First-principles data

When a Zn atom (bonded to 4 O at 1.92 to 2.01 Å) in InGaZnO₄ in a low-density amorphous state at 4.75 g/cm³ (sample 8, generated by quenching, no defect introduced) is calculated with r²SCAN (remark: such values missed their lab check; a learned potential made the glass), the ⁶⁷Zn quadrupole coupling constant (C_Q) is 32.9 MHz and the electric field gradient asymmetry parameter is 0.63.
We ran HSE06 on r2SCAN geometries on a Zn atom (bonded to 4 O; 3.97 Å from the defect) at interstitial H (charge -1; as H on metal; nearest metals In at 2.0 Å, In at 2.0 Å, Zn at 2.8 Å, In at 2.9 Å and In at 3.8 Å) in amorphous In-Zn oxide (In:Zn = 1:1) (remark: such values missed their lab check; a learned potential made the glass; usually not the lowest form at this charge; the sign means little, as η is near 1) and found that its ⁶⁷Zn quadrupole coupling constant (C_Q) is -21.8 MHz.
We ran HSE06 on r2SCAN geometries on a Zn atom (bonded to 4 O; 2.39 Å from the defect) at interstitial H (charge +1; as a hydroxyl; nearest metals Ga at 2.3 Å, Zn at 2.4 Å, Ga at 2.8 Å, In at 3.1 Å and Zn at 3.2 Å) in amorphous In-Ga-Zn-O (In:Ga:Zn = 4:2:3) (remark: such values missed their lab check; a learned potential made the glass) and found that its ⁶⁷Zn quadrupole coupling constant (C_Q) is 19.7 MHz.
We ran LAK on r2SCAN geometries on a Zn atom (bonded to 4 O; 3.77 Å from the defect) at interstitial H (charge -1; as H on metal; nearest metals Zn at 1.7 Å, Zn at 1.8 Å, Zn at 2.7 Å, Zn at 3.1 Å and Zn at 3.2 Å) in amorphous In-Ga-Zn-O (In:Ga:Zn = 5:1:6) (remark: such values missed their lab check; a learned potential made the glass; usually not the lowest form at this charge) and found that its ⁶⁷Zn quadrupole coupling constant (C_Q) is 30.1 MHz.
We ran r2SCAN with semicore states on a Zn atom (bonded to 4 O at 1.93 to 2.10 Å) in amorphous InZnO_x (In/Zn = 1/3) (sample 4, generated by quenching, no defect introduced) (remark: such values missed their lab check; a learned potential made the glass) and found that its ⁶⁷Zn quadrupole coupling constant (C_Q) is -21.9 MHz.
We ran HSE06 on r2SCAN geometries on a Zn atom (bonded to 5 O; 3.92 Å from the defect) at an O vacancy holding two H (charge 0; as two H on metals; the missing O was bonded to 2 In, 1 Ga and 1 Zn; nearest metals In at 2.1 Å, In at 2.1 Å, Ga at 2.3 Å, Zn at 2.8 Å and Ga at 3.3 Å) in amorphous In-Ga-Zn-O (In:Ga:Zn = 3:1:2) (remark: such values missed their lab check; a learned potential made the glass; includes a lasting rearrangement of the glass; the sign means little, as η is near 1) and found that its ⁶⁷Zn quadrupole coupling constant (C_Q) is -26.7 MHz.
When a Zn atom (bonded to 5 O; to 6 O without the defect; 3.30 Å from the defect) at an O vacancy (charge +2; the missing O was bonded to 1 In and 3 Zn; nearest metals Zn at 2.0 Å, Zn at 2.3 Å, In at 2.4 Å, Zn at 2.6 Å and Zn at 3.3 Å) in amorphous In-Ga-Zn-O (In:Ga:Zn = 1:1:4) is calculated with r²SCAN (remark: such values missed their lab check; a learned potential made the glass), the ⁶⁷Zn quadrupole coupling constant (C_Q) is 16.7 MHz and the electric field gradient asymmetry parameter is 0.64.
We ran r²SCAN on a Zn atom (bonded to 4 O; 2.47 Å from the defect) at interstitial H (charge +1; as a hydroxyl; nearest metals Zn at 2.3 Å, Zn at 2.4 Å, Zn at 2.5 Å, Zn at 2.7 Å and Zn at 3.0 Å) in amorphous GaZnO_x (Ga/Zn = 1/5) (remark: such values missed their lab check; a learned potential made the glass) and found that its ⁶⁷Zn quadrupole coupling constant (C_Q) is 23.8 MHz and its electric field gradient asymmetry parameter is 0.85.